Computed values

## monoclinic zirconia (P2<sub>1</sub>/c, monoclinic), vacancy on the Zr sublattice, ground-state structure at each charge state q
r²SCAN results
remark: not checked against measurements
trace of the relaxation volume tensor for q = -4, E<sub>F</sub> at the VBM: 9.8 Å³
defect relaxation volume in charge state -4 at E<sub>F</sub> = E<sub>CBM</sub>: 9.3 Å³
formation energy shift per percent of tensile biaxial (001) strain, q = -4, at E<sub>F</sub> = E<sub>V</sub>: -272 meV/%
strain sensitivity of the charged-state formation energy at the VBM, q = -4, uniaxial tensile stress along [100], signed per unit tensile strain: -182 meV/%

## zinc-blende GeSi (F-43m, cubic), Ge interstitial, ordered alloy, lowest-energy configuration for each charge state
DD-r2SCAN results
remark: the same atoms are lower as another defect; not checked against measurements
defect relaxation volume for q = 0: 17.9 Å³
min. slope of formation energy vs. (001) biaxial tensile strain across orientational variants of the defect, charge 0: -158 meV/%
largest (most positive or least negative) strain derivative of the formation energy among defect orientations, (001) biaxial tension, q = 0: -110 meV/%
rate of change of the formation energy with uniaxial-stress tensile strain along [110], q = 0, lowest value over orientations: -131 meV/%
dE_f/dε for uniaxial stress ∥ [110] (ε > 0 in tension, q = 0, max. over orientations): -22 meV/%

## anatase TiO2 (I41/amd), Cr on Ti's site, in its lowest form at each charge
r²SCAN results
remark: not checked against measurements
trace of the relaxation volume tensor for q = +1, E<sub>F</sub> at the VBM: -1.3 Å³
defect relaxation volume in charge state +1 at E<sub>F</sub> = E<sub>CBM</sub>: -1.8 Å³

## hexagonal lanthanum oxide, complex of a vacancy on the O sublattice and La-site Al, ground-state structure at each charge state q
r²SCAN results
remark: not checked against measurements
defect relaxation volume for q = 0: -1.9 Å³
rate of change of formation energy with (001) in-plane biaxial tensile strain at charge 0: 191 meV/%
rate of change of the formation energy with uniaxial-stress tensile strain along [100], q = 0, lowest value over orientations: 34 meV/%
dE_f/dε for uniaxial stress ∥ [100] (ε > 0 in tension, q = 0, max. over orientations): 42 meV/%